| Formula | Space group | Case | Functional | N(E) within ~0.2 eV of EF [states/eV per atom] | Average vF [10⁵ m/s] | E_strain [meV per atom] | Average in-plane stress (tensile positive) [GPa] |
|---|---|---|---|---|---|---|---|
| orthorhombic NiSi | #59 | +1.2% biaxial strain in the (010) plane | PBEsol | 0.279 | 5.878 | 2.278 | 2.443 |